Computed values

a 2-atom Fe cluster on α-cristobalite SiO2(101) with 4.9 single silanols per nm² / r2SCAN+rVV10 (remark: this method missed its lab check; reactions weren't searched for, so a lower one may exist) / energy of a form that breaks surface bonds, relative to the lowest intact form: -1.98 eV
Re6 cluster adsorbed on clean GaN(10-10) / r2SCAN+rVV10 (remark: this method missed its lab check; reactions weren't searched for, so a lower one may exist) / energy of a form that breaks surface bonds, relative to the lowest intact form: -0.08 eV
a 5-atom Re cluster on monolayer 1T-PtSe2 / r2SCAN+rVV10 (remark: this method missed its lab check; reactions weren't searched for, so a lower one may exist) / energy of a form that breaks surface bonds, relative to the lowest intact form: -6.05 eV